DFT results

With r2SCAN, we obtain for Zr3InC (Cmcm) a nearest neighbours (Zr–C) of 2.30 Å and a nearest neighbours (Zr–In) of 3.03 Å.
Calculations on C15H8ClFO2 (P-1, no. 2) with r2SCAN+rVV10 yield a nearest neighbours (C–H) of 1.08 Å, a nearest neighbours (C–O) of 1.21 Å, a nearest neighbours (C–C) of 1.34 Å, a nearest neighbours (C–F) of 1.34 Å and a nearest neighbours (C–Cl) of 1.73 Å.